Experiment gives Pd (fcc, Fm-3m) a mean surface energy of 2.1 J/m². We ran CHGNet 0.3.0 (machine-learned potential) on the (110) surface of Pd in Fm-3m (12.5 Å film) and found that its surface energy is 1.21 J/m².

We ran PET-OMAD-S (machine-learned potential) on the (010) surface of WP2 in Cmc21 (16.8 Å film) and found that its surface energy is 1.45 J/m².

When a (010) slab of AgInSn in No. 8 (10.6 Å film) is calculated with PBE+D3(BJ) (remark: doubtful: it includes the strain energy of another functional's geometry), the surface energy is 0.75 J/m².

When a (100) slab of TaReSi$_{4}$ in No. 12 (7.9 Å film) is calculated with vdW-DF2 (remark: doubtful: it includes the strain energy of another functional's geometry), the surface energy is 1.37 J/m².

In experiments on SiO2 (quartz, P3121), the mean surface energy is 0.78 J/m² (powder). We ran PBE on a (0001) slab of low quartz (SiO$_{2}$) (7.4 Å film) and found that its surface energy is 2.22 J/m².

When a (11$\bar{2}$0) slab of anti-NiAs-type NbN (7.5 Å film) is calculated with r2SCAN, the surface energy is 2.85 J/m².

When a (11$\bar{2}$0) slab of TiAs in No. 194 (5.5 Å film) is calculated with PET-OMat-S (machine-learned potential), the surface energy is 1.33 J/m².

We ran PBE on a (0001) slab of Mn$_{3}$Sn in No. 194 (6.5 Å film) and found that its surface energy is 1.55 J/m².

We ran MEAM (force field) on a (100) slab of Fe$_{3}$CoNi$_{3}$ in No. 44 (4.9 Å film) and found that its surface energy is 2.18 J/m².

We ran SevenNet-0 (machine-learned potential) on a (100) slab of YCuAs$_{2}$ in No. 129 (3.9 Å film) and found that its surface energy is 0.77 J/m².

When a (110) slab of cubic BAs (10.1 Å film) is calculated with PET-MAD-S 1.6 (machine-learned potential), the surface energy is 1.61 J/m².

When the (110) surface of Sc2CN in P4/mmm (11.5 Å film) is calculated with PET-MAD-S 1.6 (machine-learned potential), the surface energy is 1.45 J/m².

We ran PBEsol on a (010) slab of PbSi$_{2}$Ge$_{3}$ in No. 44 (6.1 Å film) and found that its surface energy is 0.98 J/m².

We ran SevenNet-0 (machine-learned potential) on a (001) slab of CoNiAs$_{2}$ in No. 58 (12.7 Å film) and found that its surface energy is 0.94 J/m².

When a (100) slab of Pb$_{2}$Be$_{2}$MgS$_{5}$ in No. 12 (12.9 Å film) is calculated with r2SCAN (remark: doubtful: it includes the strain energy of another functional's geometry), the surface energy is 0.13 J/m².

We ran PBE on the (110) surface of ZrTiSi4 in F222 (6.4 Å film) and found that its surface energy is 1.95 J/m².

When a (11$\bar{2}$0) slab of NbMoN$_{2}$ in No. 187 (7.2 Å film) is calculated with PBEsol, the surface energy is 2.50 J/m².

Measurements on TiO2 (rutile, P42/mnm) find a mean surface energy of 2.2 J/m² (surface enthalpy). When a (001) slab of TiO$_{2}$(B) (12.5 Å film) is calculated with PBE, the surface energy is 0.42 J/m².

As measured, Al2O3 (phase not stated) has a mean surface energy of 0.905 J/m² (face). We ran PBE+D3 on a (100) slab of theta-Al$_{2}$O$_{3}$ (17.4 Å film) and found that its surface energy is 0.93 J/m².

We ran PBE on a (100) slab of GaPO$_{4}$ in No. 82 (4.9 Å film) (remark: doubtful: it includes the strain energy of another functional's geometry) and found that its surface energy is 0.84 J/m².

When a (100) slab of LaCo$_{2}$B$_{2}$ in No. 139 (7.1 Å film) is calculated with PBE (remark: doubtful: it includes the strain energy of another functional's geometry), the surface energy is 2.22 J/m².

When a (0001) slab of AuAg$_{2}$ in No. 164 (7.2 Å film) is calculated with r2SCAN (remark: doubtful: it includes the strain energy of another functional's geometry), the surface energy is 1.05 J/m².

We ran PBEsol on the (110) surface of Sr in Im-3m (16.5 Å film) and found that its surface energy is 0.40 J/m².

We ran MACE-MPA-0 (machine-learned potential) on a (100) slab of WMo$_{5}$ in No. 10 (5.4 Å film) and found that its surface energy is 3.21 J/m².